Computed values

Crystal  Space group  Case  Functional  Remark  Result
(-111) HfF4  -  reaction Hf* + 4 F* + 2 Hacac(g) → Hf vacancy + HfF2(acac)2(g) + 2 HF(g) at a top Hf atom (originally bonded to 6 F), 1.78 nm² cell  r2SCAN+rVV10  this method missed its lab check on which materials etch  energy change of the overall reaction per etched atom 2.38 eV
gas-phase ligand-exchange intermediate (reactants RhCl3 + GeH4, products RhHCl2 + GeH3Cl)  -  singlet, whose only reacting bonds are the old Rh-Cl and the new Rh-H  ωB97X-D3(BJ)  -  Rh–Ge bond length (additional bond between the reactants) 2.52 Å; bond order (Mayer) of the additional Rh···Ge bonding interaction between the reactants 0.54; sum of Hirshfeld charges on the atoms of the first reactant -0.19 e
indium zinc oxide (amorphous, 1 In per 2 Zn)  -  Zn atom (bonded to 4 O at 1.95 to 2.01 Å), defect-free, quenched sample 3  HSE06 on r2SCAN geometries  such values missed their lab check; a learned potential made the glass  ⁶⁷Zn NQCC (C_Q) 18.1 MHz
reaction Ti(N(CH3)2)4(g) + 2 SiH3N(CH3)2(g) → TiSi2(s) + 4 HN(CH3)2(g) + 2 CH3NCH2(g) + 2 H2(g)  -  -  optB88-vdW//rev-vdW-DF2  this method missed its lab check, putting depositions too far uphill  electronic energy change of the reaction, ΔE 3.31 eV; reaction Gibbs energy at 200 °C with all gaseous species at partial pressures of 1 bar 0.09 eV; reaction Gibbs energy at 300 °C with all gaseous species at partial pressures of 1 bar -0.55 eV; reaction Gibbs energy at 400 °C with all gaseous species at partial pressures of 1 bar -1.20 eV
low-cristobalite SiO2(101) carrying 4.9 single (Q³) SiOH groups per 100 Å²  -  reaction O-AlEt2* + N2H4 → O-AlEt(NHNH2)* + C2H6 (co-reactant's ligand exchange; following O-H* + AlEt3 → O-AlEt2* + C2H6; the grafted Al is bonded to one O and one OH of the surface), 1.63 nm² cell  RPBE//r2SCAN+rVV10  r2SCAN+rVV10 missed its lab check on barriers  ΔE‡ relative to the adsorbed reactants 0.94 eV; saddle-point energy relative to the reactant asymptote 0.16 eV; reverse barrier from the adsorbed products 0.62 eV
TaN  P-6m2  interstitial S, most stable site, S takes a site of N and pushes that atom out, S next to 6 Ta and 4 N, host N displaced off the lattice sites  r²SCAN  -  Bader charge on S -1.17 e; S Bader volume 13.4 Å^3
(110)-oriented germanium in which every top surface atom carries one H atom  -  etch step (*Ge)(*GeH)2Ge• + CH2F2(g) → (*Ge)(*GeH)2GeF + CH2F(g) (the dangling bond taking F from CH2F2), 1.36 nm² cell  r2SCAN+rVV10  -  ΔE_ZPE, adsorbed reactant to TS -0.10 eV; change in zero-point energy from the separated reactants to the transition state -0.08 eV; ZPE(adsorbed reactant state) − ZPE(separated reactants) 0.02 eV; ZPVE term in ΔEr (sep. reactants → sep. products) -0.16 eV
bond scission in SiH3N(CH3)2* giving N(CH3)2* and SiH3* on the Si-terminated (10-12) facet of NbSi2 bearing 13.7 Si adatoms per nm²  -  1.53 nm² cell  r2SCAN+rVV10//rev-vdW-DF2  not checked against measurements; the surface itself rearranges; the layer rearranges into a higher form than its reference, and a lower one may exist; the layer has a lower arrangement that the search missed  reaction energy with each species adsorbed separately -0.57 eV
SnSSe(S-Sn-Se)/PtSe2, halfway between AbC AbC and AbC BcA, SnSSe on top and its atoms listed from the bottom  -  sites lettered from the bottom, anions in capitals, strained to a common lattice  optB86b-vdW  not checked against measurements  electrostatic potential step Δφ across the slab (vacuum above minus below) 272.2 mV
fluorinated m-HfO2(-111) at a coverage of 18.3 F atoms nm⁻²  -  surface Hf atom (bonded to 3 O and 4 F, and to S of the adsorbate; 2.1 Å below the adsorbate-free surface's top heavy atom) beside intact adsorbed H2S, coverage 0.76 per nm²  HSE06 ΔSCF on r2SCAN+rVV10 geometries  its lab check passed, but had no case like this; the surface is metastable, as it has a lower form; its calibration, in a metal, may not carry over; a bond of the surface opens; less sure for a transition metal in a compound  Hf 4f7/2 core-level binding energy (CLBE, from the surface's pre-adsorption vacuum level, aligned to one measured peak) 24.87 eV
rock salt Zn0.67Mg0.33O with S on 8.33% of the anion sites  -  stress-free, one quasi-random Zn32Mg16O44S4 cell  r²SCAN  the same calculation in r2SCAN+rVV10 missed its lab check  relative energy with respect to the wurtzite phase 157.1 meV per formula unit
gaseous NbCl5(PH3)  -  name: pentachloro(phosphine)niobium  binary-encounter-Bethe (BEB) theory on G0W0 levels//ωB97X-D3(BJ)  not checked against measurements  total electron impact ionisation cross-section at 12 eV 0.677 Å²; total electron impact ionisation cross-section at 15 eV 4.26 Å²; total electron impact ionisation cross-section at 20 eV 11.2 Å²; total electron impact ionisation cross-section at 30 eV 19.9 Å²; total electron impact ionisation cross-section at 50 eV 26.2 Å²; total electron impact ionisation cross-section at 70 eV 27.0 Å²